| formula | space group | system | theory | remark | integrated spin density summed over all O sites [electrons] | integrated spin density summed over all Ta sites [electrons] | integrated spin density summed over all Zr sites [electrons] |
|---|---|---|---|---|---|---|---|
| monoclinic ZrO2 | P21/c | Ta on Zr's site next to interstitial O, charge 0, spin 1/2, about C1 symmetry | DD-PBE0 on HSE06 geometries | this charge is never the stable one | 1.04 | 0.00 | -0.04 |